Computed values

Task: estimate the PBEsol on HSE06 geometries result for the Sr–F complex (SrHf–FO) in ordered Hf<sub>0.5</sub>Zr<sub>0.5</sub>O<sub>2</sub> (Pc, no. 7) (polar orthorhombic phase, Hf and Zr in alternate (001) planes, charge 0, spin 1/2, on the O site with 2 Hf and 1 Zr at a mean 2.11 Å, about C1 symmetry, nucleus: O with 2 Hf at 2.12 to 2.19 Å, 1 O at 2.26 Å and 1 Zr at 2.26 Å, with the most spin) (remark: this charge is never the stable one; the defect's images may have set the spin's place).
Answer: isotropic ¹⁷O HFCC -35.7 MHz, uniaxial hyperfine constant b of the oxygen-17 nucleus (A∥ = a + 2b) -68.4 MHz, ¹⁷O nuclear quadrupole coupling e²Qq/h -5.98 MHz and integrated spin magnetization in the atom's Voronoi volume 0.441 electrons

Task: estimate the DD-PBE0 on HSE06 geometries result for a Rh atom occupying a Ti lattice site (RhTi) in rutile TiO<sub>2</sub> (charge 0, spin 1/2, about C2h symmetry, nucleus: O with 2 Ti at 1.90 to 1.96 Å and 1 Rh at 2.00 Å, 2.0 Å from the atom with the most spin, mean of 2 alike).
Answer: isotropic ¹⁷O HFCC -1.34 MHz, uniaxial hyperfine constant b of the oxygen-17 nucleus (A∥ = a + 2b) -3.53 MHz, ¹⁷O nuclear quadrupole coupling e²Qq/h -5.04 MHz and integrated spin magnetization in the atom's Voronoi volume 0.013 electrons